compound; space group; system; theory; result
Cu3TaTe4; P-43m; temperature: 300, bands: hse06, carriers: holes, doping: 19; AMSET without the carriers' screening of phonons (r2SCAN's bands fitted to HSE06's, with spin-orbit coupling); p-type Seebeck coefficient S (10¹⁹ cm⁻³, 300 K, AMSET) 261 uV/K
Ag2MgGeTe4; I-42m; temperature: 300, bands: hse06, carriers: holes, doping: 19; AMSET without the carriers' screening of phonons (r2SCAN's bands fitted to HSE06's, with spin-orbit coupling); "p-type Seebeck coefficient S (10¹⁹ cm⁻³, 300 K, AMSET) 222 uV/K; peak thermoelectric power factor (PF) for holes calculated with AMSET at 300 K 11.6 μW/(cm K²); peak thermoelectric power factor (PF) for holes along the most favorable axis calculated with AMSET at 300 K 11.6 μW/(cm K²); thermoelectric power factor (PF) anisotropy ratio, best/worst axis, with hole doping optimized for the best axis (AMSET, T = 300 K) 1.0; peak p-type ZT at 300 K with an assumed lattice thermal conductivity 0.23"
half-Heusler BiNiSc; F-43m; temperature: 300, bands: hse06, carriers: holes, doping: 19; AMSET without the carriers' screening of phonons (r2SCAN's bands fitted to HSE06's, with spin-orbit coupling); "p-type Seebeck coefficient S (10¹⁹ cm⁻³, 300 K, AMSET) 256 uV/K; peak thermoelectric power factor (PF) for holes calculated with AMSET at 300 K 36.8 μW/(cm K²); peak thermoelectric power factor (PF) for holes along the most favorable axis calculated with AMSET at 300 K 36.8 μW/(cm K²); thermoelectric power factor (PF) anisotropy ratio, best/worst axis, with hole doping optimized for the best axis (AMSET, T = 300 K) 1.0; peak p-type ZT at 300 K with an assumed lattice thermal conductivity 0.67"
rhombohedral Cs2NaNi3RhTe6; R-3m; temperature: 300, bands: hse06, carriers: holes, doping: 19; AMSET without the carriers' screening of phonons (r2SCAN's bands fitted to HSE06's, without spin-orbit coupling); "p-type Seebeck coefficient S (10¹⁹ cm⁻³, 300 K, AMSET) 448 uV/K; peak thermoelectric power factor (PF) for holes calculated with AMSET at 300 K 24.3 μW/(cm K²); peak thermoelectric power factor (PF) for holes along the most favorable axis calculated with AMSET at 300 K 34.8 μW/(cm K²); thermoelectric power factor (PF) anisotropy ratio, best/worst axis, with hole doping optimized for the best axis (AMSET, T = 300 K) 10.3; peak p-type ZT at 300 K with an assumed lattice thermal conductivity 0.56"
wurtzite AlSb; P63mc; temperature: 300, bands: hse06, carriers: holes, doping: 19; AMSET (r2SCAN's bands fitted to HSE06's, with spin-orbit coupling); "p-type Seebeck coefficient S (10¹⁹ cm⁻³, 300 K, AMSET) 201 uV/K; peak thermoelectric power factor (PF) for holes calculated with AMSET at 300 K 22.1 μW/(cm K²); peak thermoelectric power factor (PF) for holes along the most favorable axis calculated with AMSET at 300 K 22.0 μW/(cm K²); thermoelectric power factor (PF) anisotropy ratio, best/worst axis, with hole doping optimized for the best axis (AMSET, T = 300 K) 1.0; peak p-type ZT at 300 K with an assumed lattice thermal conductivity 0.30"
cubic Au3Bi4Y3; I-43d; temperature: 300, bands: hse06, carriers: holes, doping: 19; AMSET without the carriers' screening of phonons (r2SCAN's bands fitted to HSE06's, with spin-orbit coupling); "p-type Seebeck coefficient S (10¹⁹ cm⁻³, 300 K, AMSET) 465 uV/K; peak thermoelectric power factor (PF) for holes calculated with AMSET at 300 K 107.0 μW/(cm K²); peak thermoelectric power factor (PF) for holes along the most favorable axis calculated with AMSET at 300 K 107.0 μW/(cm K²); thermoelectric power factor (PF) anisotropy ratio, best/worst axis, with hole doping optimized for the best axis (AMSET, T = 300 K) 1.0; peak p-type ZT at 300 K with an assumed lattice thermal conductivity 1.44"
SrGe2As2; P42mc; temperature: 300, bands: hse06, carriers: holes, doping: 19; AMSET without the carriers' screening of phonons (r2SCAN's bands fitted to HSE06's, with spin-orbit coupling); "p-type Seebeck coefficient S (10¹⁹ cm⁻³, 300 K, AMSET) 149 uV/K; peak thermoelectric power factor (PF) for holes calculated with AMSET at 300 K 3.7 μW/(cm K²); peak thermoelectric power factor (PF) for holes along the most favorable axis calculated with AMSET at 300 K 3.7 μW/(cm K²); thermoelectric power factor (PF) anisotropy ratio, best/worst axis, with hole doping optimized for the best axis (AMSET, T = 300 K) 1.0; peak p-type ZT at 300 K with an assumed lattice thermal conductivity 0.10"
Ag2CdSiTe4; I-42m; temperature: 300, bands: hse06, carriers: holes, doping: 19; AMSET without the carriers' screening of phonons (r2SCAN's bands fitted to HSE06's, with spin-orbit coupling); "p-type Seebeck coefficient S (10¹⁹ cm⁻³, 300 K, AMSET) 220 uV/K; peak thermoelectric power factor (PF) for holes calculated with AMSET at 300 K 9.2 μW/(cm K²); peak thermoelectric power factor (PF) for holes along the most favorable axis calculated with AMSET at 300 K 9.7 μW/(cm K²); thermoelectric power factor (PF) anisotropy ratio, best/worst axis, with hole doping optimized for the best axis (AMSET, T = 300 K) 1.1; peak p-type ZT at 300 K with an assumed lattice thermal conductivity 0.19"
hexagonal K3O9S3Sb7; P63; -; AMSET (r2SCAN's bands fitted to HSE06's, with spin-orbit coupling); "p-type Seebeck coefficient S (10¹⁹ cm⁻³, 300 K, AMSET) 448 uV/K; 1/τ_POP (holes, pure crystal, 300 K) 392.8 per ps; fraction of hole scattering due to polar phonons in the pure crystal at 300 K 97 %"
rhombohedral GePb3STe3; R3m; temperature: 300, bands: hse06, carriers: holes, doping: 19; AMSET without the carriers' screening of phonons (r2SCAN's bands fitted to HSE06's, with spin-orbit coupling); "p-type Seebeck coefficient S (10¹⁹ cm⁻³, 300 K, AMSET) 246 uV/K; peak thermoelectric power factor (PF) for holes calculated with AMSET at 300 K 13.2 μW/(cm K²); peak thermoelectric power factor (PF) for holes along the most favorable axis calculated with AMSET at 300 K 13.8 μW/(cm K²); thermoelectric power factor (PF) anisotropy ratio, best/worst axis, with hole doping optimized for the best axis (AMSET, T = 300 K) 1.0; peak p-type ZT at 300 K with an assumed lattice thermal conductivity 0.20"
tetragonal BaCu2O2; I41/amd; temperature: 300, bands: hse06, carriers: holes, doping: 19; AMSET without the carriers' screening of phonons (r2SCAN's bands fitted to HSE06's, with spin-orbit coupling); "p-type Seebeck coefficient S (10¹⁹ cm⁻³, 300 K, AMSET) 358 uV/K; peak thermoelectric power factor (PF) for holes calculated with AMSET at 300 K 1.1 μW/(cm K²); peak thermoelectric power factor (PF) for holes along the most favorable axis calculated with AMSET at 300 K 2.5 μW/(cm K²); thermoelectric power factor (PF) anisotropy ratio, best/worst axis, with hole doping optimized for the best axis (AMSET, T = 300 K) 5.6; peak p-type ZT at 300 K with an assumed lattice thermal conductivity 0.03"
tetragonal BiHgNaSr; P42/mmc; temperature: 300, bands: hse06, carriers: holes, doping: 19; AMSET without the carriers' screening of phonons (r2SCAN's bands fitted to HSE06's, without spin-orbit coupling); "p-type Seebeck coefficient S (10¹⁹ cm⁻³, 300 K, AMSET) 231 uV/K; peak thermoelectric power factor (PF) for holes calculated with AMSET at 300 K 32.5 μW/(cm K²); peak thermoelectric power factor (PF) for holes along the most favorable axis calculated with AMSET at 300 K 41.2 μW/(cm K²); thermoelectric power factor (PF) anisotropy ratio, best/worst axis, with hole doping optimized for the best axis (AMSET, T = 300 K) 2.7; peak p-type ZT at 300 K with an assumed lattice thermal conductivity 0.39"
TeSe2; P2/c; temperature: 300, bands: hse06, carriers: holes, doping: 19; AMSET without the carriers' screening of phonons (r2SCAN's bands fitted to HSE06's, with spin-orbit coupling); "p-type Seebeck coefficient S (10¹⁹ cm⁻³, 300 K, AMSET) 294 uV/K; peak thermoelectric power factor (PF) for holes calculated with AMSET at 300 K 7.3 μW/(cm K²); peak thermoelectric power factor (PF) for holes along the most favorable axis calculated with AMSET at 300 K 9.1 μW/(cm K²); thermoelectric power factor (PF) anisotropy ratio, best/worst axis, with hole doping optimized for the best axis (AMSET, T = 300 K) 1.4; peak p-type ZT at 300 K with an assumed lattice thermal conductivity 0.20"
orthorhombic CsCuO; Cmcm; temperature: 300, bands: hse06, carriers: holes, doping: 19; AMSET without the carriers' screening of phonons (r2SCAN's bands fitted to HSE06's, with spin-orbit coupling); "p-type Seebeck coefficient S (10¹⁹ cm⁻³, 300 K, AMSET) 382 uV/K; peak thermoelectric power factor (PF) for holes calculated with AMSET at 300 K 2.8 μW/(cm K²); peak thermoelectric power factor (PF) for holes along the most favorable axis calculated with AMSET at 300 K 8.9 μW/(cm K²); thermoelectric power factor (PF) anisotropy ratio, best/worst axis, with hole doping optimized for the best axis (AMSET, T = 300 K) 1000; peak p-type ZT at 300 K with an assumed lattice thermal conductivity 0.07"
α-As2Te3; -; temperature: 300, bands: hse06, carriers: holes, doping: 19; AMSET without the carriers' screening of phonons (r2SCAN's bands fitted to HSE06's, with spin-orbit coupling); "p-type Seebeck coefficient S (10¹⁹ cm⁻³, 300 K, AMSET) 217 uV/K; peak thermoelectric power factor (PF) for holes calculated with AMSET at 300 K 19.2 μW/(cm K²); peak thermoelectric power factor (PF) for holes along the most favorable axis calculated with AMSET at 300 K 28.6 μW/(cm K²); thermoelectric power factor (PF) anisotropy ratio, best/worst axis, with hole doping optimized for the best axis (AMSET, T = 300 K) 9.2; peak p-type ZT at 300 K with an assumed lattice thermal conductivity 0.48"
rhombohedral AgBiSe2; R-3m; -; AMSET without the carriers' screening of phonons (r2SCAN's bands fitted to HSE06's, with spin-orbit coupling); "p-type Seebeck coefficient S (10¹⁹ cm⁻³, 300 K, AMSET) 334 uV/K; 1/τ_POP (holes, pure crystal, 300 K) 57.4 per ps"
monoclinic Pb4S7; C2; temperature: 300, bands: hse06, carriers: holes, doping: 19; AMSET (r2SCAN's bands fitted to HSE06's, with spin-orbit coupling); p-type Seebeck coefficient S (10¹⁹ cm⁻³, 300 K, AMSET) 258 uV/K
half-Heusler BiNiY; -; temperature: 300, bands: hse06, carriers: holes, doping: 19; AMSET without the carriers' screening of phonons (r2SCAN's bands fitted to HSE06's, with spin-orbit coupling); "p-type Seebeck coefficient S (10¹⁹ cm⁻³, 300 K, AMSET) 218 uV/K; peak thermoelectric power factor (PF) for holes calculated with AMSET at 300 K 34.3 μW/(cm K²); peak thermoelectric power factor (PF) for holes along the most favorable axis calculated with AMSET at 300 K 34.3 μW/(cm K²); thermoelectric power factor (PF) anisotropy ratio, best/worst axis, with hole doping optimized for the best axis (AMSET, T = 300 K) 1.0; peak p-type ZT at 300 K with an assumed lattice thermal conductivity 0.63"
cubic AgBa2Bi; Fm-3m; temperature: 300, bands: hse06, carriers: holes, doping: 19; AMSET without the carriers' screening of phonons (r2SCAN's bands fitted to HSE06's, with spin-orbit coupling); p-type Seebeck coefficient S (10¹⁹ cm⁻³, 300 K, AMSET) 278 uV/K
orthorhombic CuSbTe2; Pnma; temperature: 300, bands: hse06, carriers: holes, doping: 19; AMSET without the carriers' screening of phonons (r2SCAN's bands fitted to HSE06's, with spin-orbit coupling); "p-type Seebeck coefficient S (10¹⁹ cm⁻³, 300 K, AMSET) 392 uV/K; peak thermoelectric power factor (PF) for holes calculated with AMSET at 300 K 14.5 μW/(cm K²); peak thermoelectric power factor (PF) for holes along the most favorable axis calculated with AMSET at 300 K 29.3 μW/(cm K²); thermoelectric power factor (PF) anisotropy ratio, best/worst axis, with hole doping optimized for the best axis (AMSET, T = 300 K) 8.5; peak p-type ZT at 300 K with an assumed lattice thermal conductivity 0.36"
BaB2Se6; Cmce; temperature: 300, bands: hse06, carriers: holes, doping: 19; AMSET (r2SCAN's bands fitted to HSE06's, with spin-orbit coupling); p-type Seebeck coefficient S (10¹⁹ cm⁻³, 300 K, AMSET) 248 uV/K
cubic Ba3Bi4; P213; temperature: 300, bands: hse06, carriers: holes, doping: 19; AMSET without the carriers' screening of phonons (r2SCAN's bands fitted to HSE06's, with spin-orbit coupling); "p-type Seebeck coefficient S (10¹⁹ cm⁻³, 300 K, AMSET) 281 uV/K; peak thermoelectric power factor (PF) for holes calculated with AMSET at 300 K 8.9 μW/(cm K²); peak thermoelectric power factor (PF) for holes along the most favorable axis calculated with AMSET at 300 K 8.9 μW/(cm K²); thermoelectric power factor (PF) anisotropy ratio, best/worst axis, with hole doping optimized for the best axis (AMSET, T = 300 K) 1.0; peak p-type ZT at 300 K with an assumed lattice thermal conductivity 0.22"
AgCuSiTe3; Cc; temperature: 300, bands: hse06, carriers: holes, doping: 19; AMSET without the carriers' screening of phonons (r2SCAN's bands fitted to HSE06's, with spin-orbit coupling); "p-type Seebeck coefficient S (10¹⁹ cm⁻³, 300 K, AMSET) 178 uV/K; peak thermoelectric power factor (PF) for holes calculated with AMSET at 300 K 10.4 μW/(cm K²); peak thermoelectric power factor (PF) for holes along the most favorable axis calculated with AMSET at 300 K 19.1 μW/(cm K²); thermoelectric power factor (PF) anisotropy ratio, best/worst axis, with hole doping optimized for the best axis (AMSET, T = 300 K) 4.4; peak p-type ZT at 300 K with an assumed lattice thermal conductivity 0.27"
tetragonal AuBaSbSr; P4/nmm; temperature: 300, bands: hse06, carriers: holes, doping: 19; AMSET without the carriers' screening of phonons (r2SCAN's bands fitted to HSE06's, with spin-orbit coupling); p-type Seebeck coefficient S (10¹⁹ cm⁻³, 300 K, AMSET) 337 uV/K